An O atom (bonded to H and C; donating an H bond to O) of intact adsorbed HCOOH on O-covered Ir(111) (0.25 ML, fcc sites, 2×2) (θ = 0.98 nm⁻²) was studied in r2SCAN+rVV10, where its bond length O-H equals 1.01 Å, its bond length O-C equals 1.29 Å, its hydrogen-bond length from H to its acceptor (donated to O) equals 1.54 Å and its height above the adsorbate-free surface's top heavy atom equals 2.1 Å. C36 TiCr₂ (r2SCAN-relaxed structure) was studied in LAK + Boltzmann transport with a constant mean free path (remark: not checked against measurements), where its transverse orbital magnetoresistance Δρ/ρ (averaged over three axes, with field times mean free path at 100 T nm) equals 2.0 %, its transverse orbital magnetoresistance Δρ/ρ (averaged over three axes, with field times mean free path at 1000 T nm) equals 39 %, its longitudinal orbital magnetoresistance Δρ/ρ (averaged over three axes, with field times mean free path at 100 T nm) equals 0.63 % and its longitudinal orbital magnetoresistance Δρ/ρ (averaged over three axes, with field times mean free path at 1000 T nm) equals 9.3 %. the *Si(CH₃)₂(OC(CH₃)(CHC(CH₃)(O))) → *acac + *Si(CH₃)₂ step on ruthenium (0001) (acac: acetylacetonate) was studied in r2SCAN+rVV10//rev-vdW-DF2 (remark: the same calculation in rev-vdW-DF2 missed its lab check), where its activation barrier from the adsorbed reactant equals 0.49 eV. hexagonal Rh₆Sn₅B₂ in P6̄2m (r2SCAN-relaxed structure) was studied in r2SCAN with spin–orbit coupling + Boltzmann transport with a constant mean free path (remark: not checked against measurements), where its transverse orbital magnetoresistance Δρ/ρ (averaged over three axes, with field times mean free path at 100 T nm) equals 3.3 %, its transverse orbital magnetoresistance Δρ/ρ (averaged over three axes, with field times mean free path at 1000 T nm) equals 81 %, its longitudinal orbital magnetoresistance Δρ/ρ (averaged over three axes, with field times mean free path at 100 T nm) equals 1.6 % and its longitudinal orbital magnetoresistance Δρ/ρ (averaged over three axes, with field times mean free path at 1000 T nm) equals 18 %. Within PBE0-D3(BJ)//ωB97X-D3(BJ), ion-pair production in the gas phase (e + TeO₂F → TeO₂⁺ + F⁻ + e) (remark: not checked against measurements) is found to have a thermochemical threshold energy at 0 K of 9.99 eV. An O atom (bonded to 2 In and 1 Ga; 3.68 Å from the defect) at an O vacancy (charge +2; the missing O was bonded to 1 In, 1 Ga and 1 Zn; nearest metals In at 2.6 Å, Zn at 2.9 Å and Zn at 3.4 Å) in low-density amorphous InGaZnO₄ (5.24 g/cm³) was studied in r2SCAN (remark: not checked against measurements; a learned potential made the glass; includes a lasting rearrangement of the glass; without the cell's charged background, about 0.2 eV higher per unit of positive charge; with the core hole its sign may differ), where its initial-state O 1s binding-energy shift (relative to its element's mean in the defect-free film) equals 0.40 eV and its initial-state O 1s binding-energy shift (relative to the same atom without the defect) equals 0.05 eV. Within r2SCAN ΔSCF, a Cl–N defect pair (Cl_O–N_O) in beta-gallium(III) oxide (charge 0, on the O site with 3 Ga at 1.84 to 1.94 Å and the O site with 4 Ga at 1.87 to 2.07 Å, atom: Cl with 3 Ga at 2.23 to 2.44 Å and 2 O at 2.82 Å, part of the defect) (remark: such values missed their lab check, which had only other elements) is found to have a core-level Cl 2p binding-energy shift (relative to Cl on O's site at charge +1) of -0.61 eV, an initial-state part of the Cl 2p shift (relative to Cl on O's site at charge +1) of -0.61 eV and a final-state (screening) part of the Cl 2p shift (relative to Cl on O's site at charge +1) of 0.00 eV. a silicon dangling bond with three oxygen back bonds near the interface between SiO₂ and Si(001) (model 2) (2.6 Å into the amorphous SiO2 from interface 1, total charge 0, reaction: among the atoms of Si• + HCl, a step that breaks H-Cl and Si-H and forms Si-H and Si-Cl) was studied in HISS (remark: one path at one site in one model; the dangling bond's spin starts on another atom; not checked against measurements), where its reaction energy (final less initial state) equals 0.23 eV. V_N near the SiO₂/Si₃N₄ interface (5.8 Å from interface 1 in a-Si₃N₄, coordinated by 3 Si) was studied in HSE06 (remark: one site in one model; this method missed its lab check), where its isotropic Si-29 hyperfine coupling of the atom with the most spin (charge state 0) equals -976.1 MHz. WO₃/W(110) was studied in rev-vdW-DF2, where its zero-point energy change on adsorption equals 0.02 eV, its net Bader charge on the adsorbate equals -1.21 e, its work function change on adsorption (one adsorbate per 1.14 nm²) equals 0.47 eV and its highest harmonic wavenumber of the adsorbate equals 949 cm-1. An In atom (with a share of the trapped electrons; neighbours O at 2.15, 2.19, 2.20, 2.20 and 2.50 Å; nearest metal In at 2.78 Å; 3.6 Å from the defect) at interstitial H (charge -1; as a hydroxyl; nearest metals Ga at 2.5 Å, In at 2.7 Å, Ga at 2.8 Å, In at 3.1 Å and Ga at 3.3 Å) in amorphous indium-gallium oxide (1:1 In:Ga) was studied in HSE06 on r2SCAN geometries (remark: such values missed their lab check, which had only other elements; a learned potential made the glass; it may ionize in a larger cell; metals trap two of the electrons, and in HSE06 such forms are almost never as stable as charge +1; includes a lasting rearrangement of the glass), where its quadrupole coupling C_Q of ¹¹⁵In equals 235 MHz and its field-gradient asymmetry η equals 0.77. Methylsilane adsorbed on amorphous Al₂O₃ surface bearing 7.2 OH groups per nm² (slab cell with a surface area of 1.11 nm²) was studied in r2SCAN+rVV10 (remark: includes a surface proton's move; one patch of a glass that a learned potential made; the slab has a lower form), where its change in the cell's dipole moment on adsorption (positive if its positive end points outward) equals 0.01 e Å, its zero-point correction to the adsorption energy equals 0.05 eV and its harmonic entropy of adsorption (250 °C, 1 bar) equals -141 J/(mol K). A Ru substitutional in diamond (carbon) (total magnetization (μB): 1 for q = +1, 0 for q = 0) was studied in HSE06, where its transition level above valence band (+1/0) equals 0.09 eV and its transition level below conduction band (+1/0) equals 5.20 eV. Within r2SCAN+rVV10//rev-vdW-DF2, CH₃CC* → CH₂CC* + H* on the Mo/N-terminated β-Mo₂N(001) surface (remark: not checked against measurements; the program warned about an electronic state) is found to have a reaction energy (each species adsorbed separately) of -0.50 eV. Within r2SCAN, the fcc-Ir(111)/melt-quenched-Ti₂ON/fcc-Ir(111) stack with a barrier of about 10 Å (lowest-energy configuration among 3 small samples, ordered bottom → top, parallel close-packed directions, leads aligned to each other) (remark: a learned potential made the glass) is found to have a mean Bader charge of the interlayer's Ti atoms of 1.75 e, a mean Bader charge of the interlayer's N atoms of -1.63 e and a mean Bader charge of the interlayer's O atoms of -1.31 e. Within rev-vdW-DF2//r2SCAN+rVV10, EtI adsorbed on amorphous SiO2 with 4.1 OH per nm² (associative (non-dissociative) adsorption at 0.69 nm⁻²) (remark: the same calculation in r2SCAN+rVV10 missed its lab check; one small patch, and a learned potential made the glass; the surface is metastable, as it has a lower form) is found to have an adsorption energy (negative if bound) of -0.73 eV.